When the (100) surface of CdBiS2Br (C2/m) (6.6 Å film) is calculated with DFT-PBEsol (remark: doubtful: it includes the strain energy of another functional's geometry), the surface energy is 0.6 J/m².
When a (10-10)-oriented surface of epsilon-tantalum nitride (P-62m) (film 7.5 angstroms in thickness) is calculated with PET-OMat-S (machine-learned potential), the surface energy is 2.1 J/m².